Computed values

Task: estimate the r2SCAN with HSE06 band edges result for a vacant sodium site (VNa) in NaLi₃SiO₄ [I4₁/a] (at the allowed chemical potentials that minimize its formation energy) (remark: further charges may be stable).
Answer: formation energy with Fermi level in mid gap -0.14 eV

Task: estimate the r2SCAN with HSE06 band edges result for magnesium-site aluminum (AlMg) in BaMg₃(CO₃)₄ [R32] (at the allowed chemical potentials that minimize its formation energy) (remark: further charges may be stable).
Answer: formation energy with Fermi level in mid gap 1.26 eV